First-principles data

[HSE06] MnCo4Te6 (space group R-3, rhombohedral), -2% biaxial strain in the (0001) plane (remark: not the ground state): density of states N(E) averaged over approximately EF ± 0.4 eV = 0.298 states/eV per atom, spin polarisation in the vicinity of the Fermi level = 57.00 %, max. atomic spin moment ms = 4.260 μ_B
[LDA] UCo3 (space group R-3m, rhombohedral), +3% biaxial strain in the (0001) plane: density of states N(E) averaged over approximately EF ± 0.4 eV = 1.659 states/eV per atom, strain energy = 29.94 meV per atom, average in-plane stress (tensile positive) = 12.20 GPa
[TPSS] ZrTiAs2Se2 (space group C2/m): density of states N(E) averaged over approximately EF ± 0.4 eV = 0.226 states/eV per atom
[rev-vdW-DF2] HfZrMo2S4Se4 (space group C2/m, monoclinic): density of states N(E) averaged over approximately EF ± 0.4 eV = 0.345 states/eV per atom
[mBEEF] TaSe5 (space group Cmcm, orthorhombic), +0.5% biaxial strain in the (100) plane: density of states N(E) averaged over approximately EF ± 0.4 eV = 0.313 states/eV per atom
[vdW-DF2] Ni4CuAgIn6 (space group P2/m, monoclinic), +1.6% uniaxial strain along [100]: density of states N(E) averaged over approximately EF ± 0.4 eV = 0.459 states/eV per atom
[r2SCAN+rVV10] Pd10CdGaAs2 (space group Pmmm, orthorhombic): density of states N(E) averaged over approximately EF ± 0.4 eV = 0.299 states/eV per atom
[BEEF-vdW] Pd4Ni (space group R-3m, rhombohedral), spins ferromagnetic: density of states N(E) averaged over approximately EF ± 0.4 eV = 1.559 states/eV per atom, spin polarisation in the vicinity of the Fermi level = -36.12 %, max. atomic spin moment ms = 0.928 μ_B
[r2SCAN] Hf11Ru (space group Immm, orthorhombic), -3.6% biaxial strain in the (010) plane, other dimensions held: density of states N(E) averaged over approximately EF ± 0.4 eV = 0.935 states/eV per atom, average in-plane stress (tensile positive) = -10.35 GPa
[LDA] Nb2Se5 (space group C2/m): density of states N(E) averaged over approximately EF ± 0.4 eV = 0.419 states/eV per atom
[LDA] Fe2Pd3Au (space group P4/mmm, tetragonal), spins ferromagnetic: density of states N(E) averaged over approximately EF ± 0.4 eV = 0.782 states/eV per atom, spin polarisation in the vicinity of the Fermi level = -48.19 %, max. atomic spin moment ms = 2.874 μ_B
[rev-vdW-DF2] Ge2Cu3ZnO6 (space group P4mm): density of states N(E) averaged over approximately EF ± 0.4 eV = 0.347 states/eV per atom, spin polarisation in the vicinity of the Fermi level = -3.69 %